Simulation summary

Compound  Case  Theory  Remark  Ground-state Bader charge of W [e]  Bader atomic charge q(W) in the core-hole final state, hole charge counted [e]  Highest minus lowest initial-state W 4f7/2 core-level shift (CLS) among like atoms [eV]
adsorbate-free W(110)  surface W atom (bonded to 10 W, and to O of the adsorbate; level with the adsorbate-free surface's top heavy atom; one of 4 alike) beside reacted H2O2 (split into 2 × OH (on W)), coverage 0.88 per nm²  r²SCAN on r²SCAN+rVV10 geometries  other products may be lower  0.20  -0.36  0.17